DFT results

LDA run on ReSeS (space group P-6m2) finished: electronic DOS in a window of about ±0.4 eV centered on the Fermi energy = 0.720 states/eV per atom